- α-quartz SiO₂(101̄0) with 7.6 vicinal OH/nm², Zr atom (bonded to 4 Cl, and to O of the surface) of intact adsorbed ZrCl4, adsorbate coverage of 0.76 per nm²: r2SCAN ΔSCF on r2SCAN+rVV10 geometries (remark: its lab check passed, but had no case like this; its calibration, in a metal, may not carry over; less sure for a transition metal in a compound) BE(Zr 3d5/2) relative to E_vac of the surface prior to adsorption (single-line experimental calibration) 188.44 eV
- hydroxylated monoclinic HfO2(-111), with 2.3 terminal OH and 2.3 bridging OH per nm², Zr atom (in C7H11NZr; bonded to N and 5 C, and to 4 O of the surface) of the adsorbed product of the step O-H* + O-Zr(C5H5)(NMe2)2* → (O)2Zr(C5H5)(NMe2)* + HNMe2 (earlier: ZrCp(NMe2)3 binds at O-H and loses NMe2 as HNMe2), coverage 0.76 per nm²: r2SCAN ΔSCF on r2SCAN+rVV10 geometries (remark: its lab check passed, but had no case like this; its calibration, in a metal, may not carry over; the product may have lower forms; less sure for a transition metal in a compound) BE(Zr 3d5/2) relative to E_vac of the surface prior to adsorption (single-line experimental calibration) 185.94 eV
- OH-terminated m-ZrO₂(1̄11) (4.5 bridging OH nm⁻²), surface Zr atom (bonded to 6 O; 1.3 Å below the adsorbate-free surface's top heavy atom) beside the adsorbed product of the step O-H* + (O)2Zr(C5H5)(NMe2)* → (O)3Zr(C5H5)* + HNMe2 (earlier: ZrCp(NMe2)3 binds at O-H and loses NMe2 as HNMe2, then the grafted group loses NMe2 as HNMe2 to another O-H), adsorbate coverage of 0.75 per nm²: HSE06 ΔSCF on r2SCAN+rVV10 geometries (remark: its lab check passed, but had no case like this; its calibration, in a metal, may not carry over; the product may have lower forms; less sure for a transition metal in a compound) BE(Zr 3d5/2) relative to E_vac of the surface prior to adsorption (single-line experimental calibration) 186.05 eV
- bare TiN (100) substrate, Zr atom (in C9H17N2Zr; bonded to 2 N and 5 C, and to N of the surface) of the adsorbed product of the step ZrCp(NMe2)3 → Zr(C5H5)(NMe2)2* + NMe2*, adsorbate coverage of 0.86 per nm²: r2SCAN ΔSCF on r2SCAN+rVV10 geometries (remark: its lab check passed, but had no case like this; the program warned about the relaxation's electronic state; its calibration, in a metal, may not carry over; the product may have lower forms; less sure for a transition metal in a compound) Zr 3d5/2 binding energy (referenced to the Fermi level, calibrated to one measured line) 180.04 eV